DFT results

[MACE-MPA-0 (machine-learned potential)] Ag1 Bi8 Cu3 Pt4 in P-3m1, #164: formation energy = -0.14 eV atom⁻¹
[MS2] O8 Pb2 Si3 in C2/m, #12 (remark: doubtful: it includes the strain energy of another functional's geometry): formation energy = -2.28 eV atom⁻¹
[PET-OMAD-S (machine-learned potential)] Ge4 La3 Rh4 in Immm, #71: formation energy = -0.94 eV atom⁻¹
[r2SCAN meta-GGA] Cd1 Cu4 S5 in I-4, #82: formation energy = -0.35 eV atom⁻¹
[PET-OMat-S (machine-learned potential)] B4Al3Sb4As3 in Imm2: formation energy = 0.23 eV atom⁻¹
[HSE06 hybrid DFT] Al3 B1 N3 Sb1 in Amm2, #38 (remark: doubtful: it includes the strain energy of another functional's geometry): formation energy = -0.58 eV atom⁻¹
[r2SCAN meta-GGA] Ag1 Au2 Pd4 in C2/m, #12: formation energy = -0.08 eV atom⁻¹
[DFT (PBEsol)] CoInAl2 in Cmcm: formation energy = -0.23 eV atom⁻¹